Crystal, Space group, System, Functional, Remark, Surface energy [J/m2]
NbMn, Pm-3m, "(211) surface, no spin", r2SCAN, -, 3.17
B2 Nb2 Os1, "P4/mnc, tetragonal", (212) face, r2SCAN, -, 2.89
CaNi3(CO3)4, R32, (10-11) surface, r²SCAN+U, -, 0.59
Cd2MnTe3, P3m1, (01-13) surface, r²SCAN+rVV10, -, 0.45
C3 N1 Ta6, "R3, rhombohedral", (2-1-16) face, r2SCAN, -, 2.96
Au1 Ga1 Sr1, "Pnma, orthorhombic", (201) face, r2SCAN, perhaps lowered by a distortion, 0.78
Ir1 Ni1 Zr1, "Imma, orthorhombic", "(211) face, non-spin-polarized", r2SCAN, -, 2.23
B3 Cr2, "Cmcm, orthorhombic", "(131) face, non-spin-polarized", LDA, -, 2.46
B4 Mn2 Ta1, "Immm, orthorhombic", (110) face, r2SCAN, -, 2.54
YCoGa2, Cmmm, (100) surface, r²SCAN+rVV10, -, 1.69
Br1 Se3 Te2, "P-1, triclinic", (11-1) face, r²SCAN+rVV10, -, 0.18
B4 Th1 W1, "Cmmm, orthorhombic", (110) face, r2SCAN, -, 2.20
TlAgHgSe3, Cm, (31-1) surface, r²SCAN+rVV10, -, 0.36
Al1 In1 Se6 Zn3, "R3, rhombohedral", (11-20) face, r²SCAN+rVV10, -, 0.58
B2 Ge1 O6 Sr1, "R-3, rhombohedral", (10-14) face, r2SCAN, -, 0.71
BaCdBi2, I4/mmm, (102) surface, r²SCAN+rVV10, -, 0.61